| crystal | case | theory | remark | ⁶⁷Zn NQCC (C_Q) [MHz] |
|---|---|---|---|---|
| a-InGaZnO4 obtained at a quenching rate of 3 K ps⁻¹ | Zn atom (bonded to 4 O at 1.98 to 2.01 Å), quenched structure 8, no defects | HSE06 on r²SCAN geometries | such values missed their lab check; a learned potential made the glass | -13.1 |